Calculated properties

| Crystal | Case | Method | Remark | Smallest of the three pseudocubic lattice parameters [Å] | Intermediate pseudocubic lattice parameter [Å] | Longest pseudocubic lattice parameter [Å] |
|---|---|---|---|---|---|---|
| monoclinic (P21/c) Hf0.5Zr0.5O2 with Be on 3.12% of the cation sites and compensating vacancies on 1.56% of the O sites | clamped to the polar phase's (111) plane at 0% biaxial strain, in its own lowest orientation, one quasi-random Zr16Hf15BeO63 cell | DFT (r2SCAN) | not checked against measurements; the monoclinic phase is strongly distorted | 5.090 | 5.183 | 5.404 |
| gadolinium-doped ZrO$_2$, monoclinic P21/c polymorph, 18.8% cation-site substitution, 4.69% of O sites vacant as compensation | stress-free, Zr$_{26}$Gd$_6$O$_{61}$ SQS supercell, one configuration | DFT (r2SCAN) | not checked against measurements | 5.234 | 5.257 | 5.374 |
| t-phase ZrO$_2$ (P42/nmc) with 12.5% Tm (cation-site basis) and 3.12% compensating O vacancies (O-site basis) | stress-free, Zr$_{28}$Tm$_4$O$_{62}$ SQS supercell, one configuration | r²SCAN+rVV10 | not checked against measurements | 5.113 | 5.119 | 5.155 |
| tetragonal (P42/nmc) HfO$_2$ doped with Al on 6.25% of the cation sites, with compensating vacancies on 1.56% and uncompensated vacancies on 3.12% of the O sites | stress-free, Hf$_{30}$Al$_2$O$_{61}$ SQS supercell, one configuration | DFT (r2SCAN) | not checked against measurements; the tetragonal cell is distorted, and is tetragonal only on average | 5.047 | 5.051 | 5.164 |